| Crystal | Space group | System | Method | Ordering energy from a machine-learning potential, with cells relaxed by the potential rather than by DFT [meV per atom] |
|---|---|---|---|---|
| CuCrTeO6 | P42nm | pair: Cr Cu | a learned potential, in random cells that it relaxed and DFT didn't | 9 |
| Hf2Zr2O | P4/mmm | pair: Hf Zr | a learned potential, in random cells that it relaxed and DFT didn't | 8 |